Simulation summary

[GGA-PBEsol] ScCu2InO4 (C2/m), +3% biaxial strain in the (010) plane: effective mass of electrons = 0.48 mₑ
[DFT-LDA] lead cadmium sulfide PbCdS2 (R3m): length of lattice vector a = 4.119 Å, lattice constant c = 23.10 Å, crystallographic density Dx = 5.633 g/cm³, average nearest-neighbor distance = 2.570 Å